DFT results

When an I atom (bonded to Hf, and to Al of the surface; one of 3 alike) of intact adsorbed HfI4 on pristine (0001) facet of α-phase Al2O3 (coverage 0.73 × 10¹⁴ cm⁻²) is calculated with r2SCAN ΔSCF on r2SCAN+rVV10 geometries (remark: not checked against measurements; at best metastable, as a reacted form is lower), the I 3d5/2 core-level shift with respect to Hf-bound I in gaseous HfI4 is -1.38 eV, the I 3d5/2 initial-state shift vs. Hf-bound I in HfI4(g) is -0.59 eV and the I 3d5/2 final-state shift (screening part only) vs. Hf-bonded I in HfI4(g) is -0.79 eV.
When an I atom (bonded to Ti; one of 4 alike) of intact adsorbed TiI4 on (101) surface of α-cristobalite SiO2 with a single-silanol density of 4.9 nm⁻² (coverage 0.61 × 10¹⁴ cm⁻²) is calculated with PBEsol ΔSCF on r2SCAN+rVV10 geometries (remark: not checked against measurements), the core-level I 3d5/2 binding-energy shift (relative to I bonded to Ti in gaseous titanium tetraiodide) is -1.04 eV.
We ran r2SCAN ΔSCF on r2SCAN+rVV10 geometries on an I atom (bonded to Hf, and to Ru of the surface) of intact adsorbed HfI4 on (2×2)-O_hcp/Ru(0001) at θ_O = 0.25 (coverage 0.99 × 10¹⁴ cm⁻²) (remark: not checked against measurements; partly dissociated, with a bond stretched by over 18%; a bond of the surface opens) and found that its ΔBE(I 3d5/2) vs. I bonded to Hf in HfI4(g) (adsorbate-free surface work function Φ added) is -1.60 eV, its initial-state part of BE(I 3d5/2) + Φ(adsorbate-free surface) − BE(3d5/2 of Hf-bonded I in HfI4 gas) is 0.66 eV and its I 3d5/2 final-state shift (screening part only) vs. Hf-bonded I in HfI4(g), after adding the adsorbate-free surface work function is -2.26 eV.
We ran PBEsol ΔSCF on r2SCAN+rVV10 geometries on an I atom (in HfI2; bonded to Hf) of the adsorbed product of the step O-H* + O-HfI3* → (O)2HfI2* + HI (earlier: HfI4 binds at O-H and loses I as HI) on (-111)-oriented monoclinic HfO2 after surface hydroxylation (2.3 × 10¹⁴ terminal and 2.3 × 10¹⁴ bridging OH groups/cm²) (coverage 0.76 × 10¹⁴ cm⁻²) (remark: not checked against measurements; the product may have lower forms) and found that its I 3d5/2 core-level shift with respect to Hf-bound I in gaseous HfI4 is -2.14 eV.
We ran r2SCAN ΔSCF on r2SCAN+rVV10 geometries on an I atom (bonded to Ti; accepting an H bond from N; one of 4 alike) of intact adsorbed TiI4 on β-Si3N4(0001) (6.0 NH2/nm², 6.0 NH/nm²) (coverage 0.67 × 10¹⁴ cm⁻²) (remark: not checked against measurements; a bond of the surface opens) and found that its core-level I 3d5/2 binding-energy shift (relative to I bonded to Ti in gaseous titanium tetraiodide) is -3.62 eV, its initial-state part of the I 3d5/2 shift (relative to I bonded to Ti in gaseous titanium tetraiodide) is -2.76 eV and its final-state (screening) part of the I 3d5/2 shift (relative to I bonded to Ti in gaseous titanium tetraiodide) is -0.86 eV.
We ran HSE06 ΔSCF on r2SCAN+rVV10 geometries on an I atom (in HfI3; bonded to Hf; one of 3 alike) of the adsorbed product of the step Si-H* + HfI4 → Si-HfI3* + HI on Si(100)-(2×1), with one H on each dimer atom (coverage 0.85 per nm²) (remark: not checked against measurements; the product may have lower forms) and found that its I 3d5/2 core-level shift with respect to Hf-bound I in gaseous HfI4 is -1.31 eV.